rev-vdW-DF2 gives the band of the symmetric C-H stretch of CH3 bonded to N (4 modes per cell) at the reacting site after the step O-SiMe3* + ZrCp(NMe2)3 → O-Zr(C5H5)(NMe2)2* + SiMe3(NMe2) (earlier: SiMe3(NMe2) binds at O-H and loses NMe2 as HNMe2) on α-cristobalite SiO2(101) with 4.9 single silanols per nm² (1.6 nm² cell) (remark: not checked against measurements; the product may have lower forms) a surface-normal component of the infrared intensity per cell of 39 km/mol.